Simulation summary

Within LAK on r²SCAN geometries, a Zn atom (bonded to 4 O; 3.67 Å from the defect) at interstitial H (charge -1; as a hydroxyl; nearest metals Zn at 2.5 Å, Zn at 2.5 Å, Zn at 3.2 Å, Ga at 3.6 Å and In at 3.6 Å) in low-density amorphous InGaZnO4 (4.75 g/cm³) (remark: such values missed their lab check; a learned potential made the glass; metals trap two of the electrons, and in HSE06 such forms are almost never as stable as charge +1; the sign means little, as η is near 1) is found to have a quadrupole coupling C_Q of ⁶⁷Zn of -25.8 MHz.
Within HSE06 on r²SCAN geometries, a Zn atom (bonded to 4 O at 1.93 to 2.02 Å) (the higher in coupling of 2 such) in amorphous ternary oxide containing indium and zinc in a mole ratio of 1 to 3 (sample 1, generated by quenching, no defect introduced) (remark: such values missed their lab check; a learned potential made the glass) is found to have a quadrupole coupling C_Q of ⁶⁷Zn of 17.5 MHz.